Crystal & System & Theory & Remark & net Rh loading per cycle at T = 200 °C [atoms/nm²] \\
\hline
thermal ALD cycle Rh(CH$_2$CHCH$_2$)$_3$ / purge / O$_2$ / purge for Rh on Rh(211) & doses: 10 Pa for 2 s then 100 Pa for 10 s, with 5 s purges & a mean-field microkinetic model on rev-vdW-DF2 (worse than guessing on published processes) & this model missed its lab check; every site acts as a step edge in the model; the precursor already loosens a ligand as it lands; the model has no sink for the precursor's carbon, so any that stays limits growth; saturation is unsure, as dense layers rebuild the surface; no growth of Rh, with solid RhO2 favoured; that may be false, as this functional puts deposition too far uphill & 0.11 \\